InAu2Th, thin (110)-oriented layer, ~12 Å thick by BEEF-vdW → density of states within about 0.2 eV of the Fermi level 0.593 states/eV per atom
Fe5Ge(11-20) surface in #164, 6.0 Å slab by DFT-HSE06 → density of states within about 0.2 eV of the Fermi level 0.286 states/eV per atom, spin polarisation near the Fermi level -13.16 %, largest spin moment on one atom 3.068 μB
Bi2PdRhBa in #11 by rMS-RPBEl → density of states within about 0.2 eV of the Fermi level 0.594 states/eV per atom
CaCoNiGe2 in I-4m2, (100) surface, 5.9 Å film by DFT-HSE06 → density of states within about 0.2 eV of the Fermi level 0.327 states/eV per atom, spin polarisation near the Fermi level -8.47 %, largest spin moment on one atom 1.784 μB
VZr2CN2(0 1 0) surface in #44, 6.7 Å slab by DFT-PBEsol → density of states within about 0.2 eV of the Fermi level 0.313 states/eV per atom, spin polarisation near the Fermi level 12.80 %, largest spin moment on one atom 0.759 μB
W4Mn in I4/m, (100) surface, 6.9 Å film by HISS → density of states within about 0.2 eV of the Fermi level 0.490 states/eV per atom, spin polarisation near the Fermi level 6.29 %, largest spin moment on one atom 4.228 μB
Mo10Ta(1 1 0) surface in #12, 12.4 Å slab by r2SCAN+SOC → density of states within about 0.2 eV of the Fermi level 0.694 states/eV per atom
AgMgSr(1 0 0) surface in #129, 4.5 Å slab by DFT-r2SCAN → density of states within about 0.2 eV of the Fermi level 0.586 states/eV per atom